Calculated properties

Within PBEsol, Al0.75Sc0.25N:Hf with compensating cation vacancies, layered hexagonal with the layers fixed flat, cation-site fractions 18.8% Hf and 6.25% vacant (unstressed, disorder represented by a single Al24Sc12Hf9N48 quasirandom cell) (remark: the same calculation in HSE06 missed its lab check) is found to have a calculated band-gap energy (counting any defect levels) of 1.52 eV.

Within rev-vdW-DF2, Mo(CO)2 adsorbate on Mo3Si(110), Si-terminated is found to have a sum of net atomic Bader charges over the adsorbate of 0.00 e, a work function shift on adsorption at 1 adsorbate per 1.35 nm² of 0.38 eV and a harmonic ν_max of the adsorbate of 1947 cm⁻¹.